DFT results

GdBi₁₈Sb₅Se₃₆ in Pm, No. 6
functional: r²SCAN+rVV10
density: 6.99 g/cm³
energy above competing phases: 26 meV/atom

CsNO₂ in P4₂/ncm, No. 138
functional: r²SCAN
density: 3.74 g/cm³
cohesive energy: 3.77 eV/atom
measured: CsNO2 (cubic, Pm-3m): density 3.5 g/cm³

TiTaMo in Cm
functional: r²SCAN
density: 10.75 g/cm³
energy above competing phases: 63 meV/atom
cohesive energy: 6.16 eV/atom
states at Fermi level: 1.29 per eV per atom

zinc-blende CdTe
functional: r²SCAN
density: 5.65 g/cm³
cohesive energy: 2.24 eV/atom
measured: density 5.86 g/cm³ (300 K), cohesive energy 97 kcal/mol, or 2.1 eV per atom

Cu4ZrTe4 in I-42m
functional: r²SCAN+rVV10
density: 6.47 g/cm³
energy above competing phases: 58 meV/atom
cohesive energy: 3.97 eV/atom

ZrW2N4 in Pnnm
functional: r²SCAN+rVV10
density: 10.77 g/cm³
energy above competing phases: -105 meV/atom
cohesive energy: 7.12 eV/atom
states at Fermi level: 0.04 per eV per atom

Hf₂₀Nb₆N₂₇ in Fm3̄m, No. 225
functional: r²SCAN
density: 12.21 g/cm³
energy above competing phases: 43 meV/atom
cohesive energy: 7.35 eV/atom
states at Fermi level: 0.30 per eV per atom

Li₄Fe₃CrO₈ in Pmma, No. 51
functional: r²SCAN+U
density: 4.32 g/cm³
energy above competing phases: 20 meV/atom

Na3C2As in P3m1
functional: r²SCAN
density: 2.49 g/cm³
energy above competing phases: 64 meV/atom
cohesive energy: 3.86 eV/atom
states at Fermi level: 0.20 per eV per atom

Tl₃VO₄ in P6₃, No. 173
functional: r²SCAN
density: 7.02 g/cm³
energy above competing phases: -42 meV/atom
cohesive energy: 4.47 eV/atom

La₂₃TcO₂₅(O₂)₁₁F in Pm, No. 6
functional: r²SCAN
density: 6.08 g/cm³
cohesive energy: 6.26 eV/atom

Cs₇AsTe₂ in P6₃/mmc, No. 194
functional: r²SCAN+rVV10
density: 3.90 g/cm³
energy above competing phases: 32 meV/atom
cohesive energy: 2.26 eV/atom

Er₄Mg₃Si₂ in P2/m, No. 10
functional: r²SCAN
density: 6.12 g/cm³
energy above competing phases: 131 meV/atom
states at Fermi level: 0.56 per eV per atom

A15 Mo₃Os in Pm3̄n, No. 223
functional: r²SCAN
density: 12.94 g/cm³
energy above competing phases: 22 meV/atom
cohesive energy: 6.21 eV/atom
states at Fermi level: 0.91 per eV per atom
measured: density 13.1 g/cm³ (approximate)

La3Nb2N6 in I4/mmm
functional: r²SCAN
density: 6.81 g/cm³
energy above competing phases: -208 meV/atom
cohesive energy: 6.41 eV/atom
states at Fermi level: 0.17 per eV per atom

Si₅C₅H₂ in P3̄m1, No. 164
functional: r²SCAN+rVV10
density: 2.74 g/cm³
energy above competing phases: 27 meV/atom
cohesive energy: 5.88 eV/atom